DFT results

KGeH3 [Pm], Sb at the Ge position, 1 out of 6; DFT-PBEsol; total magnetic moment per cell 1 μ_B; maximum local spin moment 0.086 μ_B
MoOCl3 [C2], neutral vacancy on the Cl sublattice (site 1 of 3), supercell size: 30 atoms; rVV10; total magnetic moment per cell 7 μ_B; maximum local spin moment 0.642 μ_B
CaIn2TiO6 [R3], neutral interstitial Ca, supercell size: 40 atoms; N12; total magnetic moment per cell 1.928 μ_B; maximum local spin moment 0.739 μ_B
Ga6N2P3As [P3m1], Si at the As position, 1 out of 4; DFT (r2SCAN) (remark: doubtful: the moment doesn't fit the electron count, so bands are partly filled on this k-mesh); total magnetic moment per cell 0.556 μ_B; maximum local spin moment 0.105 μ_B
SrO2 [Cmcm], K at the Sr position, 1 out of 12; r2SCAN+D3(BJ); total magnetic moment per cell 0.985 μ_B; maximum local spin moment 0.182 μ_B
ThTa2O7 [C2/m], N substituting for O (site 1 of 7), 1 in 28; r2SCAN+rVV10; total magnetic moment per cell 1 μ_B; maximum local spin moment 0.656 μ_B
Ni2GeO4 [Fd-3m], Cr at the Ni position, 1 out of 8; DFT-PBEsol; total magnetic moment per cell 16 μ_B; maximum local spin moment 2.468 μ_B
Lu2Ge2O7 [C2/m], neutral vacancy on the Lu sublattice, supercell size: 33 atoms; PBEsol+SOC; total magnetic moment per cell 2.98 μ_B; maximum local spin moment 0.419 μ_B; largest absolute orbital contribution to an atom's magnetic moment 0.037 μ_B
CsRbTe3 [Cc], Sb substituting for Te (5-fold site), 1 in 18; DFT-PBEsol; total magnetic moment per cell 1 μ_B; maximum local spin moment 0.248 μ_B
wolframite-type GaTaO4 [P2/c], Ni substituting for Ga, 12.5% Ni; r2SCAN+rVV10; total magnetic moment per cell 3 μ_B; maximum local spin moment 2.020 μ_B
Ga3AlSiO8 [Cm], N at the O position (site 6 of 8), 1 out of 16; vdW-DF-cx; total magnetic moment per cell 0.999 μ_B; maximum local spin moment 0.500 μ_B
V4O9N [P1], small pair separation; LDA+U; total magnetic moment per cell 1.999 μ_B; maximum local spin moment 1.081 μ_B
Ruddlesden–Popper Sr3Ti2O7, Bi at the Ti position, 1 out of 8; DFT (r2SCAN) (remark: doubtful: the moment doesn't fit the electron count, so bands are partly filled on this k-mesh); total magnetic moment per cell 0.778 μ_B; maximum local spin moment 0.146 μ_B
Ba3RuFe2O9 [P-3m1], neutral vacancy on the O sublattice (next to 1 Fe and 1 Ru), supercell size: 30 atoms; HSEsol; total magnetic moment per cell 26 μ_B; maximum local spin moment 4.145 μ_B
monoclinic Ga2S3, Mn at the Ga position (site 1 of 2), 1 out of 24; DFT (r2SCAN); total magnetic moment per cell 4 μ_B; maximum local spin moment 3.980 μ_B
MgAl2O4 [Cmcm], Ti at the Mg position, 1 out of 6; DFT-PBEsol; total magnetic moment per cell 1.996 μ_B; maximum local spin moment 1.363 μ_B
Ba2CrNbO6 [Fm-3m], neutral vacancy on the Ba sublattice, supercell size: 40 atoms; TM (remark: not the ground state); total magnetic moment per cell 9.999 μ_B; maximum local spin moment 2.354 μ_B
Ba4N2HI [R-3m], S at the I position, 1 out of 4; DFT-PBEsol; total magnetic moment per cell 0.932 μ_B; maximum local spin moment 0.159 μ_B
Al2TeSe4 [I4/m], Cl substituting for Se, 1 in 16; PBEsol+D3(BJ); total magnetic moment per cell 1 μ_B; maximum local spin moment 0.294 μ_B
NaAuI4O12 [P1], Si at the I position (site 2 of 4), 1 out of 8; DFT (r2SCAN); total magnetic moment per cell 1 μ_B; maximum local spin moment 0.238 μ_B
wurtz-stannite Cu2HgSiS4, Nb at the Si position, 1 out of 4; SOGGA11; total magnetic moment per cell 0.926 μ_B; maximum local spin moment 0.441 μ_B
BaNi2P2O8 [R-3], Ge substituting for P, 1 in 8; DFT-PBEsol (remark: not the ground state; doubtful: the moment doesn't fit the electron count, so bands are partly filled on this k-mesh); total magnetic moment per cell 15.14 μ_B; maximum local spin moment 1.573 μ_B
YSc3In2N6 [P-3m1], neutral vacancy on the In sublattice, supercell size: 36 atoms; DFT-PBEsol (remark: doubtful: the moment doesn't fit the electron count, so bands are partly filled on this k-mesh); total magnetic moment per cell 1.79 μ_B; maximum local spin moment 0.237 μ_B
NaRaIrH6 [F-43m], neutral vacancy on the Ra sublattice, supercell size: 36 atoms; PBEsol+D3(BJ)-ATM; total magnetic moment per cell 2 μ_B; maximum local spin moment 0.175 μ_B